Task: estimate the transition-state theory on HSE06-D3(BJ)//r²SCAN+rVV10 result for the reaction N-H* + HfCl4 → N-HfCl3* + HCl at a full inhibitor layer of (3-aminopropyl)triethoxysilane (bound by APTES → SiC9H22NO3* + H*; 1.7 per nm²), less one molecule per cell, on amorphous Si3N4 with 4.3 NH2 and 4.3 NH per nm² (1.16 nm² cell, gas at 10 Pa) (remark: not checked against measurements; an unconfirmed saddle; its edge-sharing tetrahedra may be unusually reactive; one patch of a glass that a learned potential made; the slab has a lower form; with estimated vibrations).
Answer: Arrhenius Ea of the reaction from the adsorbed state at 250 °C 0.72 eV, log10 of the rate constant from the adsorbed state in s⁻¹ at 250 °C 6.2, log10 of the reverse rate constant in s⁻¹ at 250 °C 12.1 and log10 of the reactive sticking probability at 250 °C 0.0

Task: estimate the transition-state theory on rev-vdW-DF2//r²SCAN+rVV10 result for the reaction [C4H9S]* + W(CO)6 → [C4H9S]W(CO)5* + CO at a full inhibitor layer of butanethiol (bound by BuSH → C4H9S* + ½ H2; 6.1 per nm²), less one molecule per cell, on clean W(110) (at a gas pressure of 10 Pa, in a 1.48 nm² simulation cell) (remark: not checked against measurements; from a constrained structure, not a true saddle; the reference layer relaxed to a lower form; the top may be a constrained point on the way into the layer; with estimated vibrations).
Answer: Arrhenius Ea of the reaction from the adsorbed state at 250 °C 2.06 eV, log10 of the rate constant from the adsorbed state in s⁻¹ at 250 °C -10.7 and log10 of the reactive sticking probability at 250 °C -24.0

Q: What does transition-state theory on optB88-vdW//r²SCAN+rVV10 give for bis(ethylcyclopentadienyl)ruthenium adsorbed on a full inhibitor layer of aniline (bound by aniline → C6H6N* + H*; 2.7 per nm²) on clean NiSi(010) (Pnma setting, b the shortest axis) (at a gas pressure of 10 Pa, in a 1.13 nm² simulation cell) (remark: not checked against measurements; the slab has a lower form; with estimated vibrations)?
A: The log10 θ_mol,eq (fractional, non-reactive) at 250 °C is -3.4.

Task: estimate the transition-state theory on optB88-vdW//r²SCAN+rVV10 result for the reaction HfCl4 → HfCl3* + Cl* at a full inhibitor layer of bis(dimethylamino)dimethylsilane (bound by SiMe2(NMe2)2 + H* → SiC4H12N* + C2H7N; 1.4 per nm²), less one molecule per cell, on Cu2O(100) slab with 5.6 bridge-bonded OH per nm² (native Cu oxide model) (at a gas pressure of 10 Pa, in a 1.43 nm² simulation cell) (remark: not checked against measurements; from a constrained structure, not a true saddle; in the adsorbed product the ligand only bridges to the surface; no saddle was found; the product can fall back, so it assumes a further step that takes 1 s; with estimated vibrations).
Answer: lg(r_net / s⁻¹) per site, competing pathways excluded, T = 150 °C 0.7, lg(r_net / s⁻¹) per site, competing pathways excluded, T = 250 °C 0.7 and lg(r_net / s⁻¹) per site, competing pathways excluded, T = 350 °C 0.4